Simulation summary

PBE+D3(BJ) run on InGaS2, ultrathin sheet, bilayer, 180° twist, S above a hollow site (remark: doubtful) finished: E_vac − E_VBM = 5.7 eV
rSCAN run on ZrS2, ultrathin sheet, bilayer, one layer rotated by 180°, S directly above Zr finished: E_vac − E_VBM = 6.8 eV
optB88-vdW run on WS2, sheet, two layers, parallel, S over S finished: E_vac − E_VBM = 5.7 eV
DFT-r2SCAN run on WSeTe, ultrathin sheet, bilayer, one layer rotated by 180°, Se directly above Te (remark: doubtful) finished: E_vac − E_VBM = 4.0 eV
rev-vdW-DF2 run on MoTe2, ultrathin sheet, bilayer, parallel stacking, Te over Te finished: E_vac − E_VBM = 5.1 eV
HSE06@PBE run on SnS2, ultrathin sheet, bilayer, one layer rotated by 180°, S directly above Sn finished: E_vac − E_VBM = 7.3 eV
DFT (LDA) run on Sb2Se2Te, ultrathin sheet, double layer, interlayer rotation 180°, Se–Se eclipsed across the interface finished: E_vac − E_VBM = 5.4 eV
PBE+D3(BJ) run on BiSbSeTe2, sheet, two layers, parallel, Te over Sb (remark: doubtful) finished: E_vac − E_VBM = 4.9 eV
PBEsol+D3(BJ) run on InGaSe2, sheet, two layers, turned 180°, Se over Se (remark: doubtful) finished: E_vac − E_VBM = 5.7 eV